Calculated properties

H3PO4-induced Si–O scission in the SiH2(SiH3)-OH cluster model of silicon under aqueous conditions, 1 M etchant, 3 more waters treated explicitly, associative channel by r²SCAN-D4/SMD//B3LYP-D4 (remark: this method missed its lab check; a structure keeps a stray imaginary mode) => G_rel of the intermediate (adduct, 25 °C, separated reactants as reference) 31.5 kJ/mol
hydrolytic cleavage of the Si–H bond in SiHF2-H in liquid water, microsolvated by 3 additional waters, in pure water, associative channel by ωB97M-V/SMD//B3LYP-D4 (remark: this method missed its lab check; a structure keeps a stray imaginary mode) => G_rel of the intermediate (adduct, 25 °C, separated reactants as reference) 21.8 kJ/mol
H3O⁺-promoted acid hydrolysis of the Si-Br bond of the halogen-etched Si model cluster Si(SiH3)3-Br in water, 1 M etchant, 3 more waters treated explicitly, associative channel by ωB97M-V/C-PCM//B3LYP-D4 (remark: this method missed its lab check; probably too high, as the hydronium must stay beside the bond) => G_rel of the intermediate (adduct, 25 °C, separated reactants as reference) 72.8 kJ/mol, Gibbs free energy of the product complex relative to the separated reactants at 25 °C 79.9 kJ/mol
Si–Si bond cleavage in SiH(SiH3)(OH)-SiH3 (a cluster model of silicon) via acid hydrolysis with aqueous H3O⁺, 1 M etchant, 3 more waters treated explicitly, associative channel by r²SCAN-D4/SMD//B3LYP-D4 (remark: this method missed its lab check; a structure keeps a stray imaginary mode; probably too high, as the hydronium must stay beside the bond) => G_rel of the intermediate (adduct, 25 °C, separated reactants as reference) 52.2 kJ/mol
breaking of the Si-C bond by H2O attack on Si(OSiH3)3-CH3 (a molecular model of low-k organosilicate) in aqueous media, microsolvated by 3 additional waters, in pure water, associative channel by PBE0-D3(BJ)/SMD//B3LYP-D4 (remark: this method missed its lab check; a structure keeps a stray imaginary mode) => G_rel of the intermediate (adduct, 25 °C, separated reactants as reference) 98.7 kJ/mol